formula  symmetry  case  theory  remark  static relative permittivity  measured
CsKLi2ZrTe4  P2, #3  -  PBEsol  -  11.1  -
MgPbF6  R-3, #148  on the lattice of CdPbF6  PBEsol  -  6.0  -
Ga2TaNbO8  Cm, #8  -  r2SCAN  -  14.2  -
AgAlS2  P3m1, #156  +1.5% biaxial strain in the (0001) plane  PBEsol  -  20.9  -
hexagonal BaBr2  -  +3% uniaxial strain along [1-100], other dimensions held  PBEsol  -  13.9  -
MgCdZn4Se2Te4  C222  +3.6% shear strain between [100] and [010]  r2SCAN  -  10.1  -
KAgTiF6  P312, #149  on the lattice of KAgZrF6  PBEsol  -  9.2  -
Sr2PdPtH8  C2/m, #12  -  r²SCAN+D3(BJ)  -  11.0  -
CaB2ZrO6  R-3c, #167  -  PBEsol  -  12.0  -
SiGe3N4O2  P1, #1  -  PBEsol  -  7.2  -
SrAg6F8  R-3, #148  +3% uniaxial strain along [1-100]  PBEsol  doubtful  12.5  -
cubic BP  -  +3% shear strain between [001] and [110]  PBEsol  -  9.5  unstrained BP (zincblende, F-43m): static permittivity = 11 (300 K)
ZnSiO3  P-1, #2  -  r2SCAN  -  6.5  -
10H-ZnS  -  +0.75% biaxial strain in the (11-20) plane  r2SCAN  -  8.6  unstrained ZnS (sphalerite, F-43m): static permittivity = 8.3 (at 10^12 Hz)
RbMgTlF4  I4mm, #107  -2.4% biaxial strain in the (001) plane  r2SCAN  -  12.1  -
B7P2As3Sb2  R3m, #160  -  PBEsol  doubtful  10.6  -
NaScRuH6  F-43m, #216  on the lattice of NaYRuH6  r2SCAN  -  38.1  -
Sr2SiGeO6  Fm-3m, #225  -  PBEsol  -  20.5  -
cubic perovskite CsMgCl3  Pm-3m  -  PBEsol  -  8.4  -
Na2PdSe2  Cmc21, #36  -  PBEsol  doubtful  14.0  -
Rb2AgRhH6  P-3m1  -3% biaxial strain in the (0001) plane  r2SCAN  -  7.8  -
Mg4SSe2Te  Pmm2, #25  -  LDA  -  7.3  -
AgAlSnTe2S2  C2  -  r2SCAN  -  10.2  -
ZnCN2  I-42d, #122  -1.5% uniaxial strain along [110]  PBEsol  -  6.9  -